{"formula": "a-HfO2 between two TiN(111) contacts (5.2 extra O/nm²)", "case": "mean line of the regular Hf atoms 3 to 5.5 Å from the metal in the amorphous HfO2 in a stack", "xc": "PBEsol on r2SCAN geometries", "remark": "one small model of the interface; the stack has a lower, rebuilt form; the frozen core made Hf's shifts 21% too large in test molecules", "standard deviation of the initial-state Hf 4f core-level shift across atoms [eV]": 0.33}